Calculated properties

| Compound | Space group | Case | Functional | Remark | Result |
|---|---|---|---|---|---|
| Cu₈As (301) | I4/mmm | - | RPBE | on (301), next to Cu | RPBE activation energy for O₂* dissociation 0.13 eV; E_ads(dissociated O₂, adjacent fragments, RPBE) -2.70 eV |
| K4Bi2O5 | P-1 | (01-1) surface | HSE06, as a correction to r²SCAN+rVV10 | - | IP (HSE06) 4.32 eV; HSE06 electron affinity 0.64 eV |
| Cs2HgGeTe4 | I-42m | - | HSE06 | - | computed E_g^dir 1.45 eV; computed E_g^SOC 0.78 eV |
| Zn₂HgTe₂S | Cmc2₁ | - | r²SCAN+rVV10 | - | crystal density 6.35 g/cc; ΔE vs. competing phases 82 meV per atom; E_coh per atom 2.49 eV per atom |
| CoFe₂B₂ (010) | Cmmm | slab: large | RPBE | - | adsorption energy of atomic chlorine at the GGA-RPBE level -1.75 eV |
| GaRuMg | Cmcm | - | r²SCAN | - | formation energy -0.27 eV per atom |
| NbGe | P2₁3 | bismuth dissolved at low concentration | r²SCAN | - | Bi solution enthalpy 1.33 eV; enthalpy of dissolution per Bi atom at saturation 1.33 eV; ΔV per Bi atom 9.2 Å3 |
| Sr5Ge2N6 | C2/c | - | r²SCAN+rVV10 | - | closest approach in energy of the next band to the lowest conduction band in the vicinity of the CBM 0.91 eV; electron effective mass in the lightest direction 0.27 m_e; effective electron mass m_n* in the direction of largest mass 0.36 m_e; magnitude of the exchange splitting of the conduction band edge 0.00 eV; CB to CB+1 separation ΔE at the CBM k-point 1.20 eV; closest approach in energy of the top valence band to the next lower band around the VBM 0.00 eV |
| La₂SrO₄ | Fd3̄m | - | r²SCAN+rVV10 | - | K_0 97 GPa |
| Ni₈YCa₃ | R3m | - | r²SCAN | the magnetic order is undecided | largest atomic magnetic moment 0.22 Bohr magnetons; magnetisation μ_0M 0.09 T; absolute value of the spin polarization at E_F 33 %; E(lowest non-FM order) − E(FM) 3 meV per magnetic atom |
| SnCa₂O₄ | Pbam | - | G0W0@r²SCAN | - | computed smallest vertical QP gap minus fundamental QP gap (G₀W₀ without e–h interaction) 0.03 eV |
| IrLaCa₂ (031) | Pnma | - | r²SCAN+rVV10 | - | workfunction 2.76 eV |
| Ga₂BaAs₂ | P2₁/c | - | HSE06 | - | computed E_g^dir 1.86 eV; computed E_g^SOC 1.73 eV |
| beta-AlCaNaF₆ (022̄1) | - | - | r²SCAN | perhaps lowered by a distortion | surface energy γ 0.70 J m⁻² |
| Ba3CoNb2O9 | P-3m1 | - | r²SCAN+U | - | computed E_g^dir 2.68 eV |
| Mg2CdTe3 | Cc | - | r²SCAN | - | crystal density 4.39 g/cc; ΔE vs. competing phases 2 meV per atom; E_coh per atom 2.78 eV per atom |
| Ga4Al2O9 | P-3c1 | - | HSE06 | - | computed E_g^dir 5.77 eV |
| MoHfP | P6̄2m | - | r²SCAN | - | K_0 216 GPa |
| Pd₂LaLi₃ (0001) | P6/mmm | - | r²SCAN | - | workfunction 2.82 eV |
| Fe₂Th₂Ge₂N | C2/m | - | r²SCAN | - | formation energy -0.73 eV per atom |
| PtCuTe₄ | P2/m | - | r²SCAN | - | K_0 40 GPa |
| Fe₅Si | P3̄m1 | element: Fe | r²SCAN, calibrated | - | ⁵⁷Fe isomer shift 0.11 mm/s |
| OsCa₂Si₂ | C2/m | - | r²SCAN | - | crystal density 5.23 g/cc; ΔE vs. competing phases 31 meV per atom; E_coh per atom 4.87 eV per atom; DOS at E_F 0.47 per eV per atom |
| InGaO2 | R-3m | - | r²SCAN+rVV10 | - | equilibrium crystal shape (ECS) elongation 1; particle flatness (Wulff model) 1.62; largest {hkl} Wulff area fraction 27 %; ⟨γ⟩_Wulff 1.10 J m⁻²; E_f of a 5 nm nanoparticle -1.587 eV per atom; sphericity of the equilibrium crystal shape 0.89 |
| BaAu3In3 | Pmmn | - | r²SCAN+rVV10 | - | K_0 75 GPa |
| Sn₆CoSc₂ | Cmmm | - | r²SCAN+rVV10 | - | shear modulus G 46 GPa; Young's modulus of elasticity 115 GPa |
| Mn₃V₃Si₂ | R32 | - | r²SCAN | - | formation energy -0.40 eV per atom |
| Mn₇As₁₀O₁₈Br₈ | P1̄ | - | r²SCAN+U+rVV10 | - | exfoliation energy per unit area 15.5 meV/Å² |
| ordered ZnTe₀.₅Se₀.₅ | R3m | Si_Zn | the study of a defect in HSE06 (with r²SCAN's lattice and size correction) | - | HSE06 donor charge transition level below the conduction band minimum 0.72 eV; distance of the deepest charge transition level from the closer band edge, calculated with HSE06 0.72 eV |
| orthorhombic W₃Y₂O₁₂ | - | Liᵢ | r²SCAN, against HSE06's band edges | - | acceptor level above the VBM 5.80 eV |
| In₅Lu₆LaO₁₈ | Cm | - | r²SCANh | - | mean atomic volume 13.8 Å³/atom |
| AlAu₄Cu₅ | P1̄ | - | r²SCAN+rVV10 | - | magnetic moment per atom 0.00 μB/atom |